Computed values

a regular As-As bond near the Al2O3/As-terminated In0.5Ga0.5As(001) interface (1.2 Å into the In0.5Ga0.5As from interface 1, the upper As-terminated (001) face of In0.5Ga0.5As against Al2O3) was studied in TASK (remark: one site in one model; shallow levels aren't counted), where its equilibrium defect charge state across the full band gap of In0.5Ga0.5As equals 0.00 e.